According to HSE06-D3(BJ)//r²SCAN+rVV10, the reaction N-H* + MoCl5 → N-MoCl4* + HCl at a full inhibitor layer of 1,2-ethanedithiol (bound by ethanedithiol + NH2* → C2H5S2* + NH3; 3.4 per nm²), less one molecule per cell, on amorphous Si3N4 film surface with NH2 and NH site densities of 4.3 and 4.3 nm⁻², respectively (1.16 nm² cell) (remark: not checked against measurements; its edge-sharing tetrahedra may be unusually reactive; one patch of a glass that a learned potential made; the reference layer relaxed to a lower form; the slab has a lower form) has a ΔE_r for forming the adsorbed products from the non-interacting reactants of -0.68 eV.
According to rev-vdW-DF2, the bond scission of adsorbed CH3C(C)C(C)CH2 that gives CH2C(C)C(C)CH2* and H* on ruthenium (0001) (remark: not checked against measurements) has a ΔE_rxn (species adsorbed separately) of -0.02 eV.
According to rev-vdW-DF2, the reaction HCl* → Cl* + H* on Al/Co-terminated CoAl(110) (remark: not checked against measurements) has a ΔE_rxn (species adsorbed separately) of -2.02 eV.
At the optB88-vdW//rev-vdW-DF2 level, Al(CH2CHCH2)Cl* dissociation into AlCl* and CH2CHCH2* on the Al/Ni-terminated NiAl(110) surface (remark: this method puts whole depositions too far uphill) shows a ΔE_rxn (species adsorbed separately) of 0.32 eV.
At the r²SCAN+rVV10//rev-vdW-DF2 level, the H-transfer step H2O2(ad) + hfac(ad) → OOH(ad) + hfacH(ad) on the (111) facet of Rh (Hhfac: hexafluoroacetylacetone (enol), hfac: hexafluoroacetylacetonate) (remark: not checked against measurements; a bond is so stretched that an adsorbate may be little more than its pieces; the slab's lower magnetic state isn't used) shows a ΔE_rxn (species adsorbed separately) of -0.11 eV.
At the rev-vdW-DF2 level, the reaction hfac* + NH3* → Hhfac* + NH2* on Cu(111) (Hhfac: hexafluoroacetylacetone (enol), hfac: hexafluoroacetylacetonate) (remark: not checked against measurements) shows a ΔE_rxn (species adsorbed separately) of 0.65 eV.
According to RPBE//rev-vdW-DF2, the surface reaction SiH4* + F* ⟶ SiH3* + HF* on the Mo(110) slab (remark: not checked against measurements) has a ΔE_rxn (species adsorbed separately) of 1.10 eV.
At the r²SCAN+rVV10 level, the reaction BuCHCH2 → C6H11* + H* (by C-H scission, with the H going to the surface's N; BuCHCH2 = 1-hexene) on clean TiN(100) (1.16 nm² cell) (remark: not checked against measurements) shows a ΔE_r for forming the adsorbed products from the non-interacting reactants of 0.05 eV.
According to r²SCAN+rVV10, the reaction [C2H3O2]* + Ru(dmpd)2 → dmpd* + [C2H3O2]Ru(dmpd) (Ru(dmpd)2 = bis(2,4-dimethylpentadienyl)ruthenium) at a full inhibitor layer of acetic acid (bound by AcOH + OH* → C2H3O2* + H2O; 3.4 per nm²) on amorphous SiO2 with 4.1 OH per nm² (1.45 nm² cell) (remark: not checked against measurements; one patch of a glass that a learned potential made; the slab has a lower form) has a ΔE, separated reactants → separated products of 1.72 eV.
At the RPBE//rev-vdW-DF2 level, hydrogen transfer from adsorbed CH3C(CH2)CH3 to the N-terminated ε-TaN(10-11) surface to form adsorbed CH3C(CH2)CH2 (remark: not checked against measurements) shows a ΔE_rxn (species adsorbed separately) of -0.52 eV.
According to optB88-vdW//rev-vdW-DF2, cyclo[CH(O)CH2CH2CHCHCH2CH2CH](ads) + O(ads) → cyclo[CCH2CH2CHCH(O)CH2CH2CH](ads) + OH(ads) on Ir(211) (remark: not checked against measurements) has a ΔE_rxn (species adsorbed separately) of -0.32 eV.
At the RPBE//rev-vdW-DF2 level, the bond scission of adsorbed CH3CHCHC that gives CH3CCHC* and H* on cobalt (0001) (remark: not checked against measurements) shows a ΔE_rxn (species adsorbed separately) of 0.09 eV.
According to optB88-vdW//r²SCAN+rVV10, the reaction O-H* + Hf(NMe2)4 → O-Hf(NMe2)3* + HNMe2 (Hf(NMe2)4 = tetrakis(dimethylamido)hafnium) at a full inhibitor layer of hexanethiol (bound by HexSH + OH* → C6H13S* + H2O; 4.2 per nm²), less one molecule per cell, on a-HfO2 with a surface OH coverage of 6.7 per nm² (1.19 nm² cell) (remark: not checked against measurements; one patch of a glass that a learned potential made) has a ΔE_r for forming the adsorbed products from the non-interacting reactants of -0.08 eV.
At the HSE06-D3(BJ)//r²SCAN+rVV10 level, the reaction O-H* + O-MoCl4* → (O)2MoCl3* + HCl (later ligand exchange; following O-H* + MoCl5 → O-MoCl4* + HCl; the grafted Mo is bonded to one O of the surface) on hydroxylated α-Al2O3(0001) surface (15.3 bridging OH nm⁻²) (1.37 nm² cell) (remark: not checked against measurements; other bonds change too) shows an energy of reaction to the separated products of 0.72 eV, a ΔE_r to the adsorbed product state, prior to desorption of -0.08 eV and a product desorption energy of 0.80 eV.
At the RPBE//r²SCAN+rVV10 level, the reaction H* + H* → H2(g) (recombinative desorption) at the two atoms of the upper terrace's last dimer (Si-H and Ge-H) on otherwise clean, 2×1-reconstructed (001) face of silicon with rebonded steps of type SB (4.73 nm² cell) (remark: not checked against measurements; other bonds change too; the steps were kept buckled, though a level form with spins is lower in some methods) shows an energy of reaction to the separated products of 1.13 eV.
According to r²SCAN+rVV10//rev-vdW-DF2, *CHCHCHCCH → *CHCHCHC + *CH on the Si-terminated (111) facet of CoSi2 (remark: not checked against measurements) has a ΔE_rxn (species adsorbed separately) of 1.46 eV.
At the rev-vdW-DF2//r²SCAN+rVV10 level, the reaction Hf(NMe2)4 → C8H23HfN4* + H* (by C-H scission; Hf(NMe2)4 = tetrakis(dimethylamido)hafnium) at a full inhibitor layer of butanethiol (bound by BuSH → C4H9* + S* + ½ H2; 2.7 per nm²), less one molecule per cell, on clean W(110) surface (1.48 nm² cell) (remark: not checked against measurements) shows a ΔE_r for forming the adsorbed products from the non-interacting reactants of -1.06 eV.
At the optB88-vdW//rev-vdW-DF2 level, the elementary step SiH2F* → SiHF* + H* on the Si-terminated (011) surface of PtSi (axes b < a < c) (remark: not checked against measurements) shows a ΔE_rxn (species adsorbed separately) of -0.31 eV.
According to r²SCAN+rVV10//rev-vdW-DF2, splitting of chemisorbed SiH3Br into adsorbed SiH3 and a bromine adatom on Si-terminated Mo3Si(110) (remark: not checked against measurements) has a ΔE_rxn (species adsorbed separately) of -0.07 eV.
According to rev-vdW-DF2, N(CH3)2* decomposition to CH3NCH2* + H* on the Si termination of C49-TiSi2(021) in the a < c < b cell setting (remark: not checked against measurements) has a ΔE_rxn (species adsorbed separately) of 0.35 eV.
According to optB88-vdW//rev-vdW-DF2, SiH2Cl(ads) → SiH2(ads) + Cl(ads) on NiSi(111) with mixed Ni/Si termination (remark: not checked against measurements) has a ΔE_rxn (species adsorbed separately) of -0.46 eV.
According to RPBE//rev-vdW-DF2, SiH3SiH(ads) → SiH3(ads) + SiH(ads) on Si-terminated t-MoSi2(112) (remark: not checked against measurements; the surface itself rearranges) has a ΔE_rxn (species adsorbed separately) of -0.35 eV.
According to HSE06-D3(BJ)//r²SCAN+rVV10 with a ωB97M-V cluster correction, the reaction CH3* + H* → CH4(g) (recombinative desorption) at an atom of a step's edge and the lower terrace's nearest (Si-CH3 and C-H) on otherwise H-covered 4H-SiC(000-1) with bilayer steps (2.62 nm² cell) (remark: not checked against measurements; a state with two lone dangling bonds may have a lower, spin-polarized form) has a ΔE_r to the adsorbed product state, prior to desorption of 3.25 eV.
According to r²SCAN+rVV10//rev-vdW-DF2, the step Al(C2H5)3Cl* + Cu* → Al(C2H5)2Cl* + Cu(C2H5)* on the Al-terminated (001) facet of the θ phase of CuAl2 (remark: this method puts whole depositions too far uphill; the surface itself rearranges) has a ΔE_rxn (species adsorbed separately) of -0.34 eV.